DFT results

Sc₂InN₃ [I4/mmm], (110) face, 9.2 Å slab by PBE => ionization potential 4.1 eV
Sb₄Se₅S, sheet by PBE => ionization potential 5.2 eV
SrZrBi₂ [R3̄m], (112̄0) face, 4.3 Å slab by PBEsol => ionization potential 4.2 eV
As2Sb2Br5ClI6, sheet by PBE (remark: doubtful) => ionization potential 6.8 eV
NaSnN [P6₃mc], (112̄0) face, 10.0 Å slab by PBEsol => ionization potential 3.5 eV
SnSSe [I4₁md], (110) face, 5.3 Å slab by r²SCAN => ionization potential 5.7 eV
MgCdCl₄, neutral V_{Cd} in a sheet, 24 atoms/cell by HSE03 => ionization potential 8.3 eV
InGaAlP₃ [P3m1], (112̄0) face, 7.9 Å slab by LDA => ionization potential 5.7 eV
Sn₄SeS₃ [Pm], sheet, 2 ML by PBE (remark: doubtful) => ionization potential 4.1 eV
MgGeN2 [P3m1], (11-20) surface, 9.6 Å film by PBEsol => ionization potential 4.9 eV
4H-SiC [P63mc], (10-10) surface, 10.7 Å film, hydrogen-capped by PBEsol => ionization potential 5.0 eV
Ga4AlP5 [I-4m2], (100) surface, 5.8 Å film by PBE+D3(BJ) => ionization potential 5.4 eV